DFT results

clean TiN(100) surface, reaction TiCl4 → TiCl3* + Cl* at a full inhibitor layer of butanethiol (bound by BuSH → C4H9S* + ½ H2; 5.6 per nm²), at a gas pressure of 10 Pa, in a 1.78 nm² simulation cell
functional: transition-state theory on rev-vdW-DF2//r2SCAN+rVV10
remark: not checked against measurements; from a constrained structure, not a true saddle; other bonds change too; the inhibitors move aside, over an unknown barrier; the product can fall back, so it assumes a further step that takes 1 s; the reference layer relaxed to a lower form; the top may be a constrained point on the way into the layer; with estimated vibrations
log10(net TOF / s⁻¹) at 150 °C, without competing reactions: -31.2
log10(net TOF / s⁻¹) at 250 °C, without competing reactions: -25.7
log10(net TOF / s⁻¹) at 350 °C, without competing reactions: -23.5

Cu2O(100) with 5.6 bridging OH per nm² (a model of copper's native oxide), carrying the product of Mo(CO)6 → Mo(CO)5* + CO, reaction Mo(CO)5* + H2 → Mo(CO)5(H2) (which leaves the surface), at a gas pressure of 10 Pa, in a 1.43 nm² simulation cell
functional: transition-state theory on HSE06-D3(BJ)//r2SCAN+rVV10
remark: not checked against measurements; a structure isn't fully relaxed; an upper limit; the final products' energy is unknown
log10(net TOF / s⁻¹) at 150 °C, without competing reactions: -5.4
log10(net TOF / s⁻¹) at 250 °C, without competing reactions: -3.7
log10(net TOF / s⁻¹) at 350 °C, without competing reactions: -2.5
log10(net TOF / s⁻¹) at 450 °C, without competing reactions: -1.6

amorphous MoO$_3$ with 4.1 OH/nm² (model of the native oxide on Mo), reaction O-H* + MoCl5 → O-MoCl4* + HCl (with that O pulled off the surface), at a gas pressure of 10 Pa, in a 1.46 nm² simulation cell
functional: transition-state theory on rev-vdW-DF2//r2SCAN+rVV10
remark: this method missed its lab check on sticking probabilities; an upper limit; from a constrained structure, not a true saddle; one patch of a glass that a learned potential made; other bonds change too; with estimated vibrations
log10(net TOF / s⁻¹) at 150 °C, without competing reactions: 1.0
log10(net TOF / s⁻¹) at 250 °C, without competing reactions: 0.7
log10(net TOF / s⁻¹) at 350 °C, without competing reactions: 0.5
log10(net TOF / s⁻¹) at 450 °C, without competing reactions: 0.4

amorphous Si3N4 with 4.3 NH2 and 4.3 NH per nm², reaction [C2H3O2]* + Mo(CO)6 → [C2H3O2]Mo(CO)5* + CO at a full inhibitor layer of acetic acid (bound by AcOH + NH2* → C2H3O2* + NH3; 4.3 per nm²), less one molecule per cell,, 1.16 nm² cell, gas at 10 Pa
functional: transition-state theory on r2SCAN+rVV10
remark: not checked against measurements; its edge-sharing tetrahedra may be unusually reactive; one patch of a glass that a learned potential made; the slab has a lower form; with estimated vibrations
log10(net TOF / s⁻¹) at 150 °C, without competing reactions: -7.3
log10(net TOF / s⁻¹) at 250 °C, without competing reactions: -5.8
log10(net TOF / s⁻¹) at 350 °C, without competing reactions: -4.8

bare Ru(0001), reaction SiMe2Cl2 → SiC2H6* + Cl* + Cl* (in which further bonds part too; SiMe2Cl2 = dichlorodimethylsilane), 1.01 nm² cell, gas at 10 Pa
functional: transition-state theory on optB88-vdW//r2SCAN+rVV10
remark: r2SCAN+rVV10 missed its lab check on sticking probabilities; other bonds change too; with estimated vibrations
log10(net TOF / s⁻¹) at 150 °C, without competing reactions: 1.7
log10(net TOF / s⁻¹) at 250 °C, without competing reactions: 1.4
log10(net TOF / s⁻¹) at 350 °C, without competing reactions: 1.2
log10(net TOF / s⁻¹) at 450 °C, without competing reactions: 1.1

amorphous SiO2 with 4.1 OH per nm², reaction Ru(chd)(CO)3 → Ru(chd)(CO)2* + CO (Ru(chd)(CO)3 = tricarbonyl(1,3-cyclohexadiene)ruthenium), 1.45 nm² cell, gas at 10 Pa
functional: transition-state theory on r2SCAN+rVV10
remark: this method missed its lab check on sticking probabilities; a lower path may exist; one patch of a glass that a learned potential made; the slab has a lower form; with estimated vibrations
log10(net TOF / s⁻¹) at 150 °C, without competing reactions: -11.5
log10(net TOF / s⁻¹) at 250 °C, without competing reactions: -9.3
log10(net TOF / s⁻¹) at 350 °C, without competing reactions: -7.9
log10(net TOF / s⁻¹) at 450 °C, without competing reactions: -6.8

clean (110) facet of Mo, reaction MoOF4 → MoOF3* + F* at a full inhibitor layer of butanethiol (bound by BuSH → C4H9S* + ½ H2; 5.9 per nm²), less one molecule per cell,, at a gas pressure of 10 Pa, in a 1.54 nm² simulation cell
functional: transition-state theory on optB88-vdW//r2SCAN+rVV10
remark: not checked against measurements; from a constrained structure, not a true saddle; the adsorbed precursor is ionized, so this holds only at about one per cell; the inhibitors move aside, over an unknown barrier; the top may be a constrained point on the way into the layer; with estimated vibrations
log10(net TOF / s⁻¹) at 250 °C, without competing reactions: 4.2
log10(net TOF / s⁻¹) at 400 °C, without competing reactions: 4.1
log10(net TOF / s⁻¹) at 550 °C, without competing reactions: 1.6

amorphous Al$_2$O$_3$ surface bearing 7.2 OH groups per nm², reaction O-H* + AlMe3 → O-AlMe2* + CH4 (AlMe3 = trimethylaluminium), at a gas pressure of 10 Pa, in a 1.11 nm² simulation cell
functional: transition-state theory on HSE06-D3(BJ)//r2SCAN+rVV10
remark: r2SCAN+rVV10 missed its lab check on sticking probabilities; a lower path may exist; includes a surface proton's move; one patch of a glass that a learned potential made; the slab has a lower form
log10(net TOF / s⁻¹) at 150 °C, without competing reactions: 4.5
log10(net TOF / s⁻¹) at 250 °C, without competing reactions: 4.4
log10(net TOF / s⁻¹) at 350 °C, without competing reactions: 4.4
log10(net TOF / s⁻¹) at 450 °C, without competing reactions: 4.4